DFT results

[DFT (r2SCAN)] Co (space group Fm-3m), Mn-O pair (Mn on Co's site and interstitial O), 108-site supercell: Mn-O distance (in the most stable configuration found) = 1.94 Å